Computed values

hexagonal AgCu2Pt [P-6m2, hexagonal] by mBEEF → volume 13.8 Å³/atom
Sr2AuN [R-3m] by PBEsol on HSE06 bands + spin-orbit coupling → electron mobility at 300 K (mean over directions) 296.9 cm²/(V s), electron mobility at 300 K (in the basal plane) 355.9 cm²/(V s), electron mobility at 300 K (along c) 178.9 cm²/(V s)
tetragonal BaIrGe [P4/nmm, tetragonal], -3% (001) biaxial strain by GGA-PBEsol → theoretical band gap 0.00 eV
trigonal BaMgNa2V2O8 [P-3, trigonal] by HSE → lowest optical phonon at the zone centre (negative if imaginary) 59.62 cm⁻¹